Simulation summary

Pt3Ga2As (platinum gallium arsenide) (space group Pnma), (021) surface plane by r²SCAN -> γ_surf 1.14 J/m²
Zn2MoSiN4 (space group P1) by r²SCAN -> ρ 5.74 g/cc, energy relative to competing phases 177 meV/atom, E_coh per atom 4.58 eV/atom
CsFeO2 (space group Pna21) by r²SCAN+U -> shear modulus μ 18 GPa, elastic modulus (E) 47 GPa
Sr4CoN3 (space group Pmmm) by r²SCAN -> formation energy per atom -0.63 eV/atom
ScN (scandium nitride) (space group Immm), no spin by r²SCAN -> calculated band-gap energy 0.00 eV [lab value: ScN (Fm-3m): band gap 0.9 eV]
Ti6CN3 (space group P21/m) by r²SCAN -> magnetic moment 0.00 μB per atom
ZrMo2O7 (zirconium molybdenum oxide) (space group P-1) by r²SCAN+rVV10 -> formation energy per atom -2.55 eV/atom
Ni3Mo8N12 (nickel molybdenum nitride) (space group P312) by r²SCAN (remark: the magnetic order is undecided) -> magnetic moment 0.05 μB per atom